Task: estimate the HSEsol result for InAl3Sb2As2 in R3m.
Answer: electron effective mass m* 0.10 m_e

Q: What does DFT (r2SCAN) give for Cd2HgSeTe2 in C2?
A: The electron effective mass m* is 0.25 m_e.

Task: estimate the hybrid DFT (HSE06) result for Mg4SnS4Te in R3m (remark: doubtful).
Answer: electron effective mass m* 0.40 m_e

Task: estimate the DFT (r2SCAN) result for the barium ruthenium indium oxide Ba2RuInO6 in Fm-3m (remark: not the ground state).
Answer: electron effective mass m* 1.61 m_e

Task: estimate the mTASK result for Sb4SSeTe4 in Cm.
Answer: electron effective mass m* 0.18 m_e

Q: What does DFT-PBEsol give for the sodium gallium germanide NaGaGe in P63/mmc?
A: The electron effective mass m* is 0.31 m_e.

Q: What does DFT-PBEsol give for SrCaZn2Te2O10 in C2?
A: The electron effective mass m* is 0.35 m_e.

Task: estimate the DFT-PBEsol result for Sr2SiGeO6 in P21.
Answer: electron effective mass m* 0.43 m_e

Task: estimate the MGGAC result for RaGaO6I in P312.
Answer: electron effective mass m* 0.53 m_e

Task: estimate the DFT (r2SCAN) result for SrCaSeTe in R3m.
Answer: electron effective mass m* 0.38 m_e

Task: estimate the r2SCAN+D3(BJ) result for ordered Ga0.875Al0.125Se in P3m1.
Answer: electron effective mass m* 0.44 m_e

Task: estimate the hybrid DFT (HSE06) result for the Ba-Ca-Bi compound BaCa2Bi2 in P-3m1 (remark: doubtful).
Answer: electron effective mass m* 0.47 m_e

Task: estimate the PBEsol+D3(BJ) result for ZnSiPSb in Cc.
Answer: electron effective mass m* 0.37 m_e

Q: What does vdW-DF2 give for B2PN in I-42d (remark: doubtful)?
A: The electron effective mass m* is 0.43 m_e.

Task: estimate the TASK result for Mg4S2SeTe in I-42m.
Answer: electron effective mass m* 0.36 m_e

Q: What does r2SCAN+SOC give for YLiSSe in Cmm2?
A: The electron effective mass m* is 0.52 m_e.

Q: What does DFT (LDA) give for LuInC3N6 in R3?
A: The electron effective mass m* is 0.71 m_e.

Q: What does DFT-PBEsol give for the scandium bismuth selenide ScBiSe3 in P21/m?
A: The electron effective mass m* is 0.54 m_e.

Q: What does DFT-PBEsol give for InGa2Al3P6 in P3m1 (remark: doubtful)?
A: The electron effective mass m* is 0.19 m_e.

Q: What does DFT-PBEsol give for Ca2PdH4 in I4/mmm?
A: The electron effective mass m* is 0.20 m_e.

Q: What does DFT (r2SCAN) give for the barium strontium cadmium sulfide Ba2SrCdS4 in P2/m?
A: The electron effective mass m* is 0.27 m_e.

Task: estimate the DFT (r2SCAN) result for AgInC4P2N2 in Cmm2.
Answer: electron effective mass m* 1.42 m_e

Q: What does r2SCAN+rVV10 give for the lutetium zirconium oxide Lu2ZrO5 in C2/c?
A: The electron effective mass m* is 2.05 m_e.

Task: estimate the WC result for CsRbH2I4 in I422.
Answer: electron effective mass m* 0.29 m_e